Formula  Symmetry  Case  Functional  Computed band gap [eV]
SrSnO2  P4mm  -  HSE06@PBE  1.52
IrCoPtSi6  P3m1  pressurized to 4.5 GPa  LDA  0.00